Relaxed structures from a DFT study of Sb on P's site at the In core of the 90° Shockley partial in InP (F-43m)

They can include metastable forms and reference structures, such as a clean host or a free molecule. Learned potentials proposed many of the starting structures, and made any amorphous part.

The defect in the dipole's cell (In288P287Sb, charge +2), relaxed in r2SCAN:
576
Lattice="20.4103 -20.5032 0.021 22.9027 20.5032 -0.0398 0 0 16.707" pbc="T T T"
In 23.631 -16.661 0.017
P 16.284 -14.096 0.012
P 23.52 -14.104 0.012
In 25.905 -13.217 0.02
P 11.418 -10.689 0.018
P 25.878 -10.667 0.009
In 13.84 -9.814 0.013
In 28.273 -9.812 0.016
P 28.299 -7.26 0.008
P 13.884 -7.238 0.01
In 8.944 -6.404 0.01
In 30.698 -6.421 0.019
P 30.778 -3.857 0.004
P 37.694 -3.923 -0.005
P 16.453 -3.834 0.001
P 3.568 -0.446 0.031
P 36.886 2.932 -0.01
P 22.063 2.985 -0.014
P 31.884 6.348 0.033
P 24.595 6.415 -0.012
P 17.445 6.456 0
In 34.309 7.231 -0.011
In 19.84 7.291 -0.011
In 27.017 7.255 -0.005
P 12.647 9.821 -0.016
P 19.841 9.838 -0.001
P 27.048 9.816 -0.011
In 15.044 10.647 0.028
In 22.237 10.694 -0.015
In 29.468 10.662 0.004
P 29.433 13.227 -0.02
P 22.179 13.25 -0.021
In 17.393 14.035 -0.008
In 24.582 14.098 -0.028
In 19.641 17.495 -0.036
In 14.565 0.615 0.129
In 31.868 3.77 0.106
P 15.005 13.191 0.084
In 33.183 -3.082 0.283
P 33.935 -0.613 0.895
In 12.05 0.706 1.335
P 36.007 -0.627 1.737
P 12.693 -3.697 2.019
P 30.04 -0.497 1.997
P 22.967 -0.44 2.022
In 25.401 0.444 1.97
In 40.872 0.447 2.034
P 11.453 3.119 1.989
In 13.809 4.018 2.022
In 23.23 17.511 2.045
P 22.877 20.061 2.041
P 17.639 -17.509 2.087
In 20.048 -16.65 2.094
P 19.919 -14.096 2.093
P 27.106 -14.097 2.093
In 15.03 -13.276 2.101
In 22.322 -13.243 2.095
P 15.034 -10.695 2.104
P 22.286 -10.686 2.088
P 29.452 -10.687 2.094
In 31.853 -9.877 2.086
In 10.214 -9.797 2.109
In 17.462 -9.839 2.091
In 24.684 -9.823 2.093
P 17.516 -7.272 2.088
P 24.716 -7.268 2.083
P 31.84 -7.345 2.09
P 10.224 -7.212 2.095
In 19.942 -6.419 2.084
In 27.113 -6.416 2.087
In 12.653 -6.298 2.061
P 5.196 -3.851 2.091
P 20.096 -3.858 2.077
P 27.218 -3.86 2.07
In 36.513 -3.138 2.098
In 7.616 -2.992 2.107
In 15.23 -2.954 2.075
In 22.523 -2.978 2.067
In 29.616 -3.037 2.088
P 15.805 -0.436 2.101
In 4.772 0.421 2.118
In 18.229 0.434 2.101
P 4.428 2.969 2.079
P 18.486 2.987 2.084
P 25.71 2.99 2.053
In 35.548 3.71 2.076
In 28.166 3.818 2.065
In 6.802 3.858 2.058
In 20.894 3.853 2.078
P 35.509 6.307 2.067
P 21 6.409 2.079
P 28.241 6.383 2.076
P 13.852 6.534 2.075
In 30.676 7.221 2.127
In 9.077 7.275 2.072
In 16.263 7.3 2.086
In 23.403 7.274 2.078
P 16.251 9.837 2.111
P 23.429 9.832 2.076
P 30.701 9.801 2.092
In 18.645 10.68 2.089
In 25.84 10.681 2.075
P 18.589 13.228 2.09
P 25.797 13.242 2.064
In 20.976 14.093 2.072
In 28.211 14.09 2.067
P 20.843 16.648 2.054
In 34.223 -6.528 2.219
P 7.226 -0.443 2.189
P 33.034 2.879 2.245
P 34.163 -3.993 2.406
In 32.346 0.413 2.641
P 39.58 -0.434 4.049
In 28.823 0.426 4.033
In 37.095 0.426 3.985
P 19.418 -0.46 4.149
P 26.435 -0.438 4.123
Sb 11.469 -0.182 4.125
In 21.834 0.436 4.132
P 36.858 2.967 4.145
In 39.298 3.834 4.128
In 10.352 3.904 4.147
In 24.507 3.854 4.145
P 24.442 16.644 4.137
In 19.643 17.53 4.129
P 21.252 -17.521 4.179
In 23.649 -16.662 4.183
P 16.281 -14.11 4.181
P 23.517 -14.11 4.182
In 18.7 -13.251 4.179
In 25.908 -13.254 4.179
P 11.418 -10.697 4.194
P 18.676 -10.69 4.178
P 25.858 -10.705 4.177
In 28.25 -9.866 4.178
In 13.826 -9.779 4.18
In 21.089 -9.836 4.176
P 21.135 -7.277 4.171
P 28.245 -7.327 4.175
P 13.85 -7.187 4.171
In 30.656 -6.585 4.186
In 8.979 -6.368 4.188
In 16.308 -6.399 4.17
In 23.54 -6.407 4.169
P 30.635 -4.064 4.161
P 37.707 -3.895 4.199
P 8.951 -3.79 4.181
P 16.436 -3.836 4.16
P 23.679 -3.85 4.159
In 3.943 -3.011 4.179
In 11.432 -2.983 4.163
In 18.905 -2.987 4.159
In 26.084 -2.984 4.156
P 3.579 -0.463 4.176
In 1.164 0.434 4.154
In 8.536 0.531 4.178
In 14.738 0.584 4.151
P 29.355 2.943 4.178
P 7.989 3.026 4.16
P 22.088 2.987 4.153
P 14.885 3.11 4.158
In 17.325 3.874 4.164
P 31.878 6.341 4.24
P 10.287 6.449 4.157
P 17.414 6.424 4.177
P 24.608 6.412 4.159
In 34.31 7.219 4.162
In 12.658 7.334 4.163
In 19.817 7.267 4.167
In 27.028 7.261 4.161
P 19.831 9.819 4.173
P 27.06 9.825 4.161
P 12.64 9.862 4.172
In 15.055 10.637 4.208
In 22.228 10.682 4.166
In 29.481 10.68 4.173
P 22.175 13.238 4.159
P 29.461 13.253 4.156
In 17.397 14.055 4.184
In 24.577 14.088 4.153
In 31.851 3.763 4.329
P 15.027 13.171 4.261
In 32.922 -3.12 4.485
P 32.247 -0.633 5.122
P 30.168 -0.631 5.944
P 36.127 -0.5 6.129
In 40.832 0.434 6.141
P 20.096 -3.854 6.246
In 29.577 -3.123 6.235
In 15.241 -2.955 6.249
In 22.522 -2.978 6.248
P 7.243 -0.435 6.19
P 15.813 -0.435 6.203
In 4.789 0.424 6.223
In 18.24 0.433 6.207
In 25.347 0.458 6.241
P 4.434 2.97 6.243
P 18.491 2.986 6.24
P 25.684 3 6.247
In 28.127 3.847 6.239
In 20.901 3.852 6.236
In 9.081 7.284 6.238
In 23.408 7.27 6.247
P 25.8 13.24 6.242
In 20.979 14.102 6.244
In 28.214 14.089 6.243
P 20.841 16.659 6.221
In 23.229 17.521 6.222
P 22.867 20.07 6.182
P 17.616 -17.518 6.258
In 20.033 -16.662 6.262
P 19.908 -14.106 6.269
P 27.11 -14.088 6.267
In 22.314 -13.253 6.268
In 15.074 -13.231 6.269
P 15.051 -10.662 6.26
P 22.278 -10.695 6.267
P 29.455 -10.677 6.267
In 31.854 -9.86 6.294
In 10.216 -9.801 6.286
In 17.477 -9.821 6.265
In 24.676 -9.833 6.26
P 17.522 -7.258 6.256
P 24.704 -7.28 6.26
P 31.842 -7.325 6.299
P 10.226 -7.213 6.281
In 19.948 -6.412 6.256
In 27.103 -6.446 6.263
In 12.658 -6.309 6.284
P 5.203 -3.851 6.268
P 27.183 -3.894 6.255
P 12.706 -3.707 6.298
In 7.622 -2.989 6.255
In 36.507 -3.046 6.271
P 22.933 -0.438 6.252
P 11.458 3.122 6.307
In 35.644 3.836 6.275
In 6.803 3.868 6.254
In 13.812 4.025 6.289
P 21.002 6.409 6.253
P 28.229 6.405 6.259
P 35.56 6.395 6.252
P 13.854 6.538 6.252
In 30.662 7.247 6.306
In 16.265 7.303 6.271
P 16.253 9.839 6.297
P 23.432 9.829 6.253
P 30.697 9.819 6.27
In 18.65 10.673 6.262
In 25.844 10.677 6.25
P 18.599 13.218 6.262
In 34.235 -6.519 6.366
P 33.222 2.936 6.426
P 34.188 -3.977 6.481
In 33.846 0.462 6.814
In 12.07 0.694 6.87
In 29.121 0.433 8.187
In 37.367 0.402 8.162
In 14.563 0.619 8.164
P 21.246 -17.525 8.345
In 23.641 -16.663 8.347
P 23.524 -14.106 8.35
In 25.905 -13.213 8.339
P 25.878 -10.663 8.346
In 28.274 -9.81 8.347
P 13.886 -7.243 8.34
In 16.323 -6.398 8.347
In 23.542 -6.403 8.348
P 37.695 -3.922 8.348
P 16.455 -3.833 8.329
P 23.686 -3.842 8.34
In 18.912 -2.993 8.332
In 26.093 -2.96 8.337
P 19.326 -0.453 8.323
P 39.756 -0.453 8.271
P 3.631 -0.431 8.338
P 26.63 -0.433 8.254
In 1.173 0.427 8.312
In 21.745 0.439 8.324
P 36.887 2.933 8.342
P 22.064 2.986 8.331
P 29.389 2.972 8.306
P 15.011 3.127 8.331
In 39.301 3.849 8.32
In 17.397 3.919 8.339
In 24.486 3.862 8.332
P 24.595 6.416 8.342
In 34.309 7.232 8.347
In 19.841 7.293 8.346
In 27.018 7.257 8.349
P 27.049 9.818 8.344
In 22.24 10.698 8.342
P 29.435 13.231 8.339
P 22.185 13.255 8.335
In 17.395 14.036 8.347
In 24.589 14.104 8.331
P 24.461 16.664 8.312
In 19.643 17.496 8.317
P 16.285 -14.095 8.361
In 18.704 -13.241 8.359
P 11.418 -10.689 8.379
P 18.674 -10.679 8.358
In 13.841 -9.818 8.357
In 21.089 -9.827 8.354
P 21.132 -7.266 8.351
P 28.299 -7.258 8.352
In 8.945 -6.405 8.366
In 30.698 -6.42 8.374
P 30.778 -3.857 8.358
P 8.852 -3.842 8.369
In 3.966 -2.984 8.361
In 11.28 -2.984 8.366
In 8.145 0.449 8.381
P 7.938 3.005 8.358
In 10.27 3.972 8.357
P 31.883 6.347 8.391
P 10.253 6.497 8.352
P 17.446 6.457 8.353
In 12.658 7.296 8.355
P 12.648 9.826 8.354
P 19.843 9.841 8.353
In 15.047 10.65 8.389
In 29.469 10.665 8.358
P 15.006 13.193 8.441
P 10.514 -0.498 8.495
In 31.868 3.77 8.463
In 33.183 -3.081 8.638
P 33.935 -0.612 9.249
P 36.009 -0.625 10.089
P 15.663 -0.378 10.29
In 25.373 0.442 10.337
P 17.64 -17.509 10.434
In 20.05 -16.65 10.436
P 19.921 -14.097 10.442
P 27.078 -14.05 10.433
In 22.325 -13.244 10.438
P 22.287 -10.688 10.438
P 29.441 -10.642 10.444
In 17.462 -9.828 10.447
In 24.685 -9.826 10.437
P 17.51 -7.255 10.446
P 24.717 -7.271 10.434
P 31.841 -7.339 10.448
In 12.667 -6.358 10.411
In 19.94 -6.409 10.44
In 27.113 -6.417 10.434
P 27.218 -3.861 10.423
P 12.745 -3.774 10.354
P 20.082 -3.845 10.435
In 22.513 -2.977 10.423
In 29.615 -3.036 10.442
In 15.238 -2.922 10.39
P 30.042 -0.497 10.355
P 22.926 -0.435 10.398
In 18.122 0.439 10.372
In 40.878 0.448 10.372
P 4.388 2.978 10.429
P 18.491 2.981 10.425
P 25.701 2.987 10.408
In 35.551 3.71 10.43
In 28.16 3.817 10.42
In 6.738 3.914 10.416
In 13.834 3.912 10.428
In 20.897 3.851 10.424
P 35.513 6.306 10.421
P 21 6.407 10.434
P 28.239 6.384 10.431
P 13.835 6.451 10.441
In 9.042 7.331 10.418
In 16.242 7.267 10.443
In 23.404 7.277 10.432
P 23.434 9.836 10.432
P 30.7 9.804 10.448
In 18.636 10.666 10.443
In 25.845 10.69 10.431
P 18.585 13.218 10.443
P 25.809 13.252 10.422
In 20.972 14.088 10.425
In 28.223 14.111 10.429
P 20.842 16.645 10.406
In 23.228 17.513 10.397
P 22.885 20.064 10.36
In 15.034 -13.277 10.452
P 15.038 -10.695 10.451
In 31.854 -9.87 10.451
In 10.21 -9.794 10.47
P 10.222 -7.205 10.457
P 5.22 -3.828 10.458
In 36.515 -3.136 10.451
In 7.634 -2.926 10.478
In 4.747 0.433 10.479
P 11.413 3.113 10.464
In 30.674 7.223 10.482
P 16.242 9.81 10.467
In 34.224 -6.525 10.575
P 7.189 -0.384 10.575
In 11.303 0.604 10.596
P 33.036 2.879 10.6
P 34.165 -3.991 10.76
In 32.348 0.414 10.997
In 37.101 0.426 12.336
P 39.588 -0.433 12.394
In 28.817 0.425 12.387
P 21.228 -17.522 12.532
In 23.618 -16.654 12.539
P 16.285 -14.107 12.534
P 23.505 -14.104 12.535
In 18.704 -13.248 12.531
In 25.891 -13.239 12.538
P 11.422 -10.698 12.548
P 18.677 -10.686 12.531
P 25.85 -10.693 12.532
In 13.836 -9.793 12.535
In 21.092 -9.835 12.529
In 28.237 -9.844 12.533
P 21.134 -7.274 12.524
P 28.241 -7.31 12.529
P 13.861 -7.207 12.53
In 30.654 -6.577 12.54
In 16.302 -6.361 12.523
In 23.542 -6.411 12.523
In 9.017 -6.279 12.546
P 30.636 -4.058 12.515
P 23.673 -3.853 12.513
P 16.409 -3.783 12.515
P 9.039 -3.663 12.545
In 3.932 -3.001 12.533
In 11.601 -3.002 12.511
In 18.883 -2.965 12.513
In 26.08 -2.99 12.51
P 3.524 -0.46 12.517
P 12.422 -0.542 12.502
P 19.26 -0.419 12.501
P 26.428 -0.443 12.476
In 1.124 0.432 12.497
In 21.724 0.436 12.486
In 14.772 0.457 12.521
P 29.352 2.942 12.531
P 14.947 3.002 12.513
P 22.074 2.981 12.506
P 36.863 2.968 12.497
P 7.88 3.118 12.514
In 39.303 3.836 12.479
In 17.345 3.858 12.518
In 24.498 3.85 12.498
In 10.231 4.039 12.544
P 17.41 6.406 12.532
P 24.61 6.412 12.512
P 10.249 6.553 12.507
In 34.311 7.218 12.515
In 12.662 7.312 12.523
In 19.811 7.26 12.521
In 27.031 7.27 12.515
P 12.645 9.845 12.527
P 19.827 9.812 12.526
P 27.074 9.839 12.514
In 22.224 10.678 12.52
In 29.496 10.711 12.527
P 22.172 13.234 12.513
P 29.499 13.295 12.511
In 17.396 14.052 12.537
In 24.573 14.087 12.507
P 24.435 16.642 12.49
In 19.641 17.529 12.481
P 37.706 -3.897 12.552
In 8.405 0.604 12.646
P 31.879 6.34 12.594
In 15.054 10.63 12.562
P 15.027 13.165 12.615
In 31.85 3.762 12.682
In 32.923 -3.117 12.838
P 32.248 -0.631 13.476
In 10.869 0.602 14.128
P 30.169 -0.63 14.295
P 36.133 -0.499 14.482
In 40.823 0.433 14.497
P 22.853 20.069 14.542
P 17.61 -17.518 14.615
In 20.027 -16.662 14.623
P 19.908 -14.105 14.625
P 27.081 -14.059 14.637
In 22.314 -13.253 14.629
In 15.078 -13.231 14.625
P 15.054 -10.662 14.622
P 22.278 -10.696 14.623
P 29.442 -10.639 14.625
In 31.852 -9.856 14.639
In 10.213 -9.797 14.633
In 17.477 -9.81 14.615
In 24.677 -9.837 14.625
P 24.705 -7.283 14.616
P 31.843 -7.321 14.649
P 10.225 -7.207 14.63
P 17.516 -7.242 14.605
In 19.944 -6.402 14.607
In 27.103 -6.447 14.624
In 12.666 -6.346 14.646
P 5.2 -3.852 14.611
P 27.184 -3.895 14.61
P 20.081 -3.841 14.596
In 29.577 -3.121 14.588
In 22.512 -2.977 14.6
In 36.509 -3.045 14.624
In 7.606 -2.937 14.608
In 15.238 -2.93 14.643
P 7.037 -0.426 14.577
P 22.891 -0.433 14.583
In 4.651 0.427 14.608
In 18.137 0.437 14.64
In 25.318 0.455 14.582
P 4.381 2.98 14.608
P 18.495 2.98 14.606
P 25.675 2.996 14.599
P 11.421 3.065 14.559
In 20.903 3.847 14.596
In 28.121 3.845 14.591
In 35.647 3.835 14.627
In 6.739 3.899 14.622
In 13.816 3.893 14.598
P 13.834 6.437 14.597
P 21.001 6.404 14.606
P 28.227 6.404 14.611
P 35.564 6.394 14.604
In 9.044 7.332 14.603
In 16.235 7.262 14.623
In 23.407 7.268 14.599
P 16.24 9.806 14.649
P 23.432 9.826 14.604
P 30.697 9.822 14.621
In 18.636 10.655 14.615
In 25.844 10.676 14.602
P 18.591 13.204 14.615
P 25.801 13.238 14.592
In 20.97 14.094 14.597
In 28.214 14.093 14.592
P 20.831 16.652 14.573
In 23.218 17.518 14.573
In 34.236 -6.517 14.717
P 12.74 -3.76 14.679
P 15.681 -0.389 14.731
In 30.66 7.248 14.657
P 34.19 -3.976 14.834
P 33.225 2.937 14.778
In 33.85 0.462 15.166
P 10.506 -0.471 16.417
In 29.12 0.434 16.532
In 37.368 0.402 16.521
P 39.757 -0.453 16.633
P 26.629 -0.433 16.587
In 10.266 3.959 16.636
P 21.237 -17.524 16.711
In 18.703 -13.241 16.714
P 18.674 -10.679 16.706
In 21.088 -9.827 16.708
P 21.132 -7.266 16.698
In 16.322 -6.398 16.706
In 23.542 -6.403 16.701
P 8.847 -3.843 16.702
P 23.686 -3.841 16.686
In 3.952 -2.993 16.702
In 18.91 -2.993 16.7
In 26.093 -2.96 16.689
In 11.262 -2.941 16.657
P 19.326 -0.453 16.697
In 1.131 0.425 16.692
In 8.134 0.406 16.699
In 21.745 0.439 16.679
P 7.939 2.977 16.673
P 29.389 2.972 16.656
P 15.014 3.123 16.689
In 39.3 3.849 16.679
In 17.396 3.919 16.692
In 24.485 3.861 16.689
P 10.249 6.488 16.667
In 12.654 7.289 16.676
P 24.448 16.655 16.66
